Calculated properties

[r²SCAN+rVV10] fluorinated α-Al2O3 (0001) surface with an F coverage of 15.3 nm⁻², top Al atom (originally bonded to 3 O and 3 F) carrying 2 C2H5 (the surface has 2 F fewer), surface area of 1.37 nm² per cell: Bader charge of the Al atom = 2.55 e, total Bader charge of the ligands = -1.52 e, outward displacement of the Al atom = 0.14 Å, length of the Al atom's shortest bond to the surface = 1.82 Å, number of the Al atom's remaining bonds to the surface = 4